crystal  symmetry  method  remark  energy of mixing from TlO3Cl and TlO3Br in the R3m structure [meV/atom]
Br1 Cl1 O6 Tl2  R3m, no. 160  HSE12  doubtful: it includes the strain energy of another functional's geometry  3.228